Computed values

## hafnium molybdate [P-3m1], 2D form, 1-layer-thick film
DFT-LDA results
effective mass of electrons: 0.65 mₑ

## ordered CdSe0.2Te0.8 [I-4m2]
PBEsol+D3 results
effective mass of electrons: 0.05 mₑ

## SrY2O4 [Fd-3m]
r2SCAN meta-GGA results
effective mass of electrons: 0.46 mₑ

## InAlTe3 [Cc]
TASK results
effective mass of electrons: 0.30 mₑ

## RuSbAs [P21/c]
HSE06 hybrid DFT results
effective mass of electrons: 0.61 mₑ

## In3Al3GaP2As5 [Cm]
DFT (PBEsol) results
effective mass of electrons: 0.07 mₑ

## Cd4Sn2SeS7 [Pm]
optPBE-vdW results
effective mass of electrons: 0.21 mₑ

## Ba2SrV2O8 [R-3m]
WC results
effective mass of electrons: 1.68 mₑ

## CsYLuBr7 [Amm2]
AM05 results
effective mass of electrons: 0.90 mₑ

## TlInAs2P4Se12 [P1]
DFT (PBEsol) results
effective mass of electrons: 0.33 mₑ

## calcium nitride fluoride [Fd-3m]
r²SCAN+D3(BJ) results
effective mass of electrons: 0.50 mₑ

## Zn3STeSe [Cc]
r2SCAN meta-GGA results
effective mass of electrons: 0.14 mₑ

## Hf2ZrSnS8 [Pm], 2D form, 2 layers thick
rev-vdW-DF2 results
effective mass of electrons: 0.31 mₑ

## Ag2WSe4 [I-42m]
vdW-DF3-opt1 results
effective mass of electrons: 1.19 mₑ

## ordered Al0.4Ga0.6P0.4As0.6 [Cm]
WC results
remark: doubtful
effective mass of electrons: 0.11 mₑ

## cubic rubidium lead bromide [Pm-3m]
r2SCAN meta-GGA results
effective mass of electrons: 0.22 mₑ